Simulation summary

[B3LYP-D4/C-PCM with no outer waters] aqueous-phase [SbF5(OH)]−, singlet state, octahedral geometry: shortest bond length from Sb to F = 1.943 Å, longest bond length from Sb to F = 1.949 Å, bond length from Sb to hydroxide = 1.955 Å